Calculated properties

initially clean diamond(100)-(2×1) with symmetric dimers after adsorption of 19.8 H atoms per nm², surface unit cell of 1.01 nm² by r2SCAN+rVV10 (remark: a rebuilt layer, which a real surface needn't reach; from a provisional projection; r2SCAN+rVV10's magnetism here may be an artefact) → mean ICOHP of the intact back bonds to C before the modification (surface C bonded to 1 H of the added atoms) -12.84 eV, mean ICOHP of the intact back bonds to C after the modification (surface C bonded to 1 H of the added atoms) -10.15 eV
4H-SiC(0001), with one H on each top Si atom, after adsorbing 6.1 HF per nm², surface unit cell of 0.98 nm² by r2SCAN+rVV10 (remark: a rebuilt layer, which a real surface needn't reach; from a provisional projection; on the hexagonally stacked one of this polytype's two terraces) → mean ICOHP of the intact back bonds to C before the modification (surface Si bonded to 1 H of the added atoms) -7.13 eV, mean ICOHP of the intact back bonds to C after the modification (surface Si bonded to 1 H of the added atoms) -7.22 eV